{"formula": "one Zn-for-Si substitution 1.9 Å deep in PtSi(011) with Si termination", "case": "axis convention b < a < c", "xc": "RPBE on rescaled rev-vdW-DF2 geometries", "remark": "the same calculation in rev-vdW-DF2 missed its lab check on pure metals", "substitution energy (Zn taken from solid Zn, Si returned to solid Si) [eV]": 0.34, "segregation energy (from the like site 5.1 Å deep, negative if this site is favored) [eV]": 0.41}